DFT results

According to DFT-r2SCAN, fluorite-type NiSi$_{2}$ has a shear modulus G of 58 GPa and a Young's modulus of 156 GPa.
At the DFT-r2SCAN level, HfFeAl [Amm2] shows a shear modulus G of 88 GPa and a Young's modulus of 216 GPa.
At the DFT-r2SCAN level, EuRuSi2 [P21/m] shows a shear modulus G of 63 GPa and a Young's modulus of 159 GPa.
At the r2SCAN+rVV10 level, InGeSe [R-3m] shows a shear modulus G of 20 GPa and a Young's modulus of 51 GPa.